r2SCAN+rVV10 run on hydroxylated c-In2O3(111) (bixbyite) with 3.4 bridging OH per nm², etch step *In + *OH + HF(g) + H2O(g) → *In-F + H2O(g) + H2O(g) (HF turning OH into H2O, with H2O as the proton's relay), 1.78 nm² cell (remark: not checked against measurements; includes a rearrangement after desorption) finished: desorption energy E_des of both gas-phase products = 1.98 eV
r2SCAN+rVV10 run on amorphous Ta2O5 with 4.7 OH per nm², etch step *Ta + *OH + HCl(g) + H2O(g) → *Ta-Cl + H2O(g) + H2O(g) (HCl turning OH into H2O, with H2O as the proton's relay), at a site with one Ta that starts bonded to O at 1.90, O at 1.90, O at 1.90, O at 2.04, O at 2.09 and O at 2.10 Å, 1.27 nm² cell (remark: not checked against measurements; a better way to the gas may need less; one patch of a glass that a learned potential made; the surface is metastable, as it has a lower form) finished: desorption energy E_des of both gas-phase products = 1.98 eV
rev-vdW-DF2//r2SCAN+rVV10 run on hydroxylated β-Ga2O3(010) (5.8 nm⁻² terminal OH, 5.8 nm⁻² bridging OH), etch step *Ga + *OH + HCl(g) + H2O(g) → *Ga-Cl + H2O(g) + H2O(g) (HCl turning OH into H2O, with H2O as the proton's relay), 1.37 nm² cell (remark: not checked against measurements; a better way to the gas may need less) finished: desorption energy E_des of both gas-phase products = 1.81 eV